First-principles data

transition-state theory on r²SCAN+rVV10 predicts that the reaction O-H* + SiH3(nBu) → O-SiH2(nBu)* + H2 (SiH3(nBu) = butylsilane) on amorphous SiO<sub>2</sub> with 4.1 OH/nm² (A = 1.45 nm², P = 10 Pa) (remark: this method missed its lab check on sticking probabilities; one patch of a glass that a learned potential made; the slab has a lower form) has a log10 of the net rate per site in s⁻¹ at 150 °C, ignoring competing reactions of -10.3, a log10 of the net rate per site in s⁻¹ at 250 °C, ignoring competing reactions of -8.8, a log10 of the net rate per site in s⁻¹ at 350 °C, ignoring competing reactions of -7.7 and a log10 of the net rate per site in s⁻¹ at 450 °C, ignoring competing reactions of -6.8.